Q: What does r2SCAN give for TiNb2CN2 [I4mm]?
A: The density of states within about 0.2 eV of the Fermi energy is 0.365 states/eV per atom, the polarization-averaged intraband plasma energy is 7.159 eV, the intraband plasma frequency ωp (E ∥ ab) is 8.540 eV, the intraband plasma frequency ωp (E ∥ c) is 2.813 eV, the ⟨ρλ⟩ (orientational average) is 7.478 10⁻¹⁶ Ω m² and the basal-plane resistivity scaling figure of merit (ρ0λ) is 5.400 10⁻¹⁶ Ω m².